First-principles data

[r2SCAN+rVV10] amorphous InGaZnO4 with 6.9 OH per nm², reaction O-H* + Hf(NMe2)4 → O-Hf(NMe2)3* + HNMe2 (Hf(NMe2)4 = tetrakis(dimethylamido)hafnium), 1.16 nm² cell (remark: this method missed its lab check on barriers; a lower path may exist; a lower, reacted state exists; one patch of a glass that a learned potential made; the slab has a lower form): activation barrier (from the adsorbed state) = 0.82 eV
[ωB97M-V//ωB97X-D3(BJ)] gas-phase dissociation InH2(OEt)⁺ → InH2⁺ + OEt (remark: not checked against measurements; a structure keeps a stray imaginary mode): dissociation energy at 0 K = 1.34 eV
[RPBE] Si (space group Fd-3m), ordered alloy with O on 1 of 16 Si sites, neutral Si15O cell of symmetry Imm2, in shear on (111) along [11-2], other stresses relaxed (remark: the cell distorts with no load, and only one orientation of that was followed): true shear stress (at 1.4% shear strain) = 0.59 GPa, true shear stress (at 3.5% shear strain) = 1.42 GPa, true shear stress (at 7% shear strain) = 2.71 GPa, true shear stress (at 10.5% shear strain) = 3.86 GPa, true shear stress (at 14% shear strain) = 4.84 GPa, true shear stress (at 17.5% shear strain) = 5.59 GPa
[DD-RSH-CAM] 2H-MoS2, Pt at the Mo position (remark: a charge may not be stable): highest stable charge = 1 e, lowest stable charge = -2 e
[r2SCAN] amorphous In-Ga-Zn-O (In:Ga:Zn = 5:1:6), H atom (neighbours Zn at 1.69 Å (which has 3 O), In at 2.08 Å (4 O), In at 2.15 Å (4 O); nearest O at 2.64 and 2.70 Å) at an O vacancy holding one H (charge +1; as H on metal; the missing O was bonded to 2 In and 2 Zn; nearest metals Zn at 1.9 Å, In at 2.0 Å, In at 2.2 Å, Zn at 2.4 Å and Zn at 3.0 Å) (remark: such values missed their lab check, which had only other elements; a learned potential made the glass): quadrupole coupling C_Q of ²H = 0.042 MHz, field-gradient asymmetry η = 0.42
[HSE06 on r2SCAN+rVV10 geometries] a free-standing (0001) film of 6 cation layers cut from wurtzite (P63mc) AlN, 2×2 cell, with 2 × (Cl⁻ added on the positive face and H⁺ added on the negative face) per 33 Å² cell (remark: not checked against measurements; includes the effect of the field from its faces' net charge): excess energy per surface area (mean of both faces, relative to the crystal and free HCl at 0 K) = 0.893 J/m², energy relative to the bulk wurtzite (P63mc) phase and free HCl at 0 K = 154.7 meV per cation
[HSE06] interstitial O in amorphous In-Ga oxide (In:Ga = 1:2), at a site where it rests at charge 0 as a peroxide ion, with O bonded to Ga at 2.01 Å, Ga at 2.10 Å, In at 2.45 Å, and O bonded to Ga at 1.94 Å, In at 2.33 Å (remark: a learned potential made the glass; not checked against measurements, and a related check on crystals missed; a single hole may be bound too weakly; one site in one model): transition level below conduction band (0/-1) = 0.64 eV, transition level below conduction band (-1/-2) = 1.68 eV, transition level above valence band (0/-1) = 2.32 eV, transition level above valence band (-1/-2) = 1.28 eV
[DD-PBE0 on HSE06 geometries] ZnO, Li–vacancy defect pair (Li_Zn–v_Zn), charge -2, spin 1/2, about C1 symmetry, nucleus: Zn with 4 O at 1.94 to 1.99 Å, 3.48 Å from the atom with the most spin (remark: the isotropic part lacks core polarization): isotropic ⁶⁷Zn hyperfine coupling a = -1.00 MHz, axial ⁶⁷Zn hyperfine coupling b (A∥ = a + 2b) = 0.09 MHz